Simulation summary

H interstitial near the interface between Al₂O₃ and In-terminated InP(001), 0.7 Å into the amorphous Al2O3 from interface 2, the lower cation-terminated (001) face of InP against Al2O3, bonded to 1 O at charge +1, bonded to 1 In at charge -1 | HSE (remark: one site in one model; one charge is only metastable; includes a wider rearrangement of the stack; the H stays a proton, with its electrons on the stack's own atoms; its depth differs with its charge; this method missed its lab check; includes rebonding) | vertical trap level above EV of InP, charge state 0 → +1 1.05 eV | E_relax after vertical transition (0 → +1) 1.49 eV | ΔQ (+1/0) 24.4 amu^½ Å